We ran DFT (LDA) on a 2D slab of GeSb$_{2}$Se$_{4}$ (remark: doubtful: the gap is so narrow that the bands may be crossed or inverted) and found that its calculated smallest direct gap is 0.372 eV.
When Ga$_{2}$Al$_{2}$SbAs$_{3}$ (R3m, no. 160) is calculated with DFT-PBE, the ΔH$_{f}$ is -0.31 eV per atom.